Calculated properties

| Formula | Symmetry | System | Functional | Shortest Ga···Ga pair distance d_min [angstrom] |
|---|---|---|---|---|
| GaPb7S4Te4 | P1 | distant pair | DFT-PBEsol | 5.049 |